{"compound": "CrFeIr6", "space_group": "P4/mmm", "method": "DFT (r2SCAN)", "elastic constant (C11) [GPa]": 481, "elastic constant (C12) [GPa]": 220, "elastic constant (C13) [GPa]": 218, "elastic constant (C33) [GPa]": 482, "elastic constant (C44) [GPa]": 230, "elastic constant (C66) [GPa]": 243}
{"compound": "NiPdAu2O4", "space_group": "C2/m", "method": "r2SCAN+U", "elastic constant (C46) [GPa]": -1.3}
{"compound": "VHfLa2N5", "space_group": "Cmc21", "method": "DFT (r2SCAN)", "elastic constant (C11) [GPa]": 312, "elastic constant (C12) [GPa]": 105, "elastic constant (C13) [GPa]": 70.9, "elastic constant (C22) [GPa]": 186, "elastic constant (C23) [GPa]": 120, "elastic constant (C33) [GPa]": 172}
{"compound": "Sc4PSeS2", "space_group": "P2/m", "method": "DFT (r2SCAN)", "elastic constant (C11) [GPa]": 175, "elastic constant (C12) [GPa]": 53.5, "elastic constant (C13) [GPa]": 65.0, "elastic constant (C22) [GPa]": 177, "elastic constant (C23) [GPa]": 66.7, "elastic constant (C33) [GPa]": 159}
{"compound": "AuBa2As2", "space_group": "C2/m", "method": "r2SCAN+rVV10", "elastic constant (C11) [GPa]": 84.6, "elastic constant (C12) [GPa]": 26.9, "elastic constant (C13) [GPa]": 34.0, "elastic constant (C22) [GPa]": 103, "elastic constant (C23) [GPa]": 33.4, "elastic constant (C33) [GPa]": 78.3}
{"compound": "IrLaBN", "space_group": "P4/nmm", "method": "DFT (r2SCAN)", "elastic constant (C11) [GPa]": 268, "elastic constant (C12) [GPa]": 145, "elastic constant (C13) [GPa]": 149, "elastic constant (C33) [GPa]": 315, "elastic constant (C44) [GPa]": 75.8, "elastic constant (C66) [GPa]": 124}
{"compound": "Ta6Nb5Ir", "space_group": "Immm", "method": "DFT (r2SCAN)", "elastic constant (C11) [GPa]": 273, "elastic constant (C12) [GPa]": 153, "elastic constant (C13) [GPa]": 186, "elastic constant (C22) [GPa]": 303, "elastic constant (C23) [GPa]": 157, "elastic constant (C33) [GPa]": 284}
{"compound": "Ca2CuNiN2", "space_group": "Pmmm", "method": "DFT (r2SCAN)", "elastic constant (C44) [GPa]": 48.3, "elastic constant (C55) [GPa]": 39.2, "elastic constant (C66) [GPa]": 33.9}